First-principles data

compound & symmetry & functional & result \\
\hline
tetragonal La$_{4}$Cu & I4/m & r2SCAN meta-GGA & electrons per atom (filled shells, La 5d) 2.3; band centre from the Fermi level (filled shells, La 5d) -1.11 eV; electrons per atom (filled shells, La 4f) 0.1; band centre from the Fermi level (filled shells, La 4f) -0.88 eV; electrons per atom (filled shells, Cu 3d) 9.7; band centre from the Fermi level (filled shells, Cu 3d) -3.02 eV \\
monoclinic Ca$_{2}$Mg$_{3}$Au$_{2}$Al & Cm & r2SCAN meta-GGA & electrons per atom (filled shells, Au 5d) 9.8; band centre from the Fermi level (filled shells, Au 5d) -5.24 eV; electrons per atom (filled shells, Al 3p) 3.2; band centre from the Fermi level (filled shells, Al 3p) -2.38 eV \\
Mg2FeIrO6 & R3 & r²SCAN+U & electrons per atom (filled shells, Fe 3d) 5.7; band centre from the Fermi level (filled shells, Fe 3d) -6.72 eV; electrons per atom (filled shells, Ir 5d) 6.4; band centre from the Fermi level (filled shells, Ir 5d) -4.59 eV; electrons per atom (filled shells, O 2p) 5.1; band centre from the Fermi level (filled shells, O 2p) -4.02 eV \\
Ba2SrIr & Immm & r²SCAN+rVV10 & electrons per atom (filled shells, Ba 5p) 6.0; band centre from the Fermi level (filled shells, Ba 5p) -13.86 eV; electrons per atom (filled shells, Ir 5d) 8.9; band centre from the Fermi level (filled shells, Ir 5d) -1.70 eV \\
tetragonal La$_{4}$IrS$_{3}$ & I4/mmm & r²SCAN+rVV10 & electrons per atom (filled shells, La 5d) 2.0; band centre from the Fermi level (filled shells, La 5d) -3.07 eV; electrons per atom (filled shells, La 4f) 0.2; band centre from the Fermi level (filled shells, La 4f) -2.53 eV; electrons per atom (filled shells, Ir 5d) 7.9; band centre from the Fermi level (filled shells, Ir 5d) -2.68 eV \\
Zn(NO3)2·2H2O & P21/c & r²SCAN+rVV10 & electrons per atom (filled shells, Zn 3d) 10; band centre from the valence band top (filled shells, Zn 3d) -4.04 eV; electrons per atom (filled shells, N 2p) 1.8; band centre from the valence band top (filled shells, N 2p) -7.88 eV; electrons per atom (filled shells, H 1s) 0.4; band centre from the valence band top (filled shells, H 1s) -7.13 eV \\
pyrochlore Yb$_{2}$Ge$_{2}$O$_{7}$ & - & r2SCAN meta-GGA & electrons per atom (filled shells, Ge 4p) 1.0; band centre from the valence band top (filled shells, Ge 4p) -4.77 eV; electrons per atom (filled shells, O 2p) 5.0; band centre from the valence band top (filled shells, O 2p) -2.84 eV \\
C7H9NO3 & P212121 & r²SCAN+rVV10 & electrons per atom (filled shells, N 2p) 1.8; band centre from the valence band top (filled shells, N 2p) -7.93 eV \\